BaGe2Ni2O8 [No. 2]
functional: r²SCAN
energy of formation: -1.75 eV/atom

AcAsSe [No. 11]
functional: r2SCAN+rVV10
energy of formation: -1.80 eV/atom

AgAuSe3 [No. 15]
functional: r2SCAN+rVV10
energy of formation: 0.08 eV/atom

FeLiSe2 [No. 7]
functional: r2SCAN+rVV10
energy of formation: -0.65 eV/atom

Fe3MgMn2O8 [No. 8]
functional: r2SCAN+U
energy of formation: -1.98 eV/atom

Rh3Zn4 [No. 139]
functional: r²SCAN
energy of formation: -0.41 eV/atom

PbPdPt8 [No. 139]
functional: r²SCAN
energy of formation: -0.06 eV/atom

FeHO2 [No. 29]
functional: r2SCAN+U
energy of formation: -1.39 eV/atom
experimental value: FeHO2 (goethite, Pnma): formation enthalpy = -561.9 kJ/mol

RbNaNiP2 [Cmcm]
functional: r²SCAN
energy of formation: -0.57 eV/atom

hexagonal NbSi2
functional: r²SCAN
energy of formation: -0.54 eV/atom
experimental value: formation enthalpy = -138 kJ/mol (298 K)

Ca3LaSbTe3 [No. 129]
functional: r²SCAN
energy of formation: -1.81 eV/atom

InS2Tl [No. 166]
functional: rev-vdW-DF2
energy of formation: -0.59 eV/atom

Mg5N2S2 [No. 164]
functional: r²SCAN
energy of formation: -1.12 eV/atom

Ge2Ni3Sr [No. 194]
functional: r²SCAN
energy of formation: -0.46 eV/atom

AsBaPt [No. 187]
functional: r2SCAN+rVV10
energy of formation: -1.12 eV/atom

InO5YZr [No. 9]
functional: r²SCAN
energy of formation: -3.10 eV/atom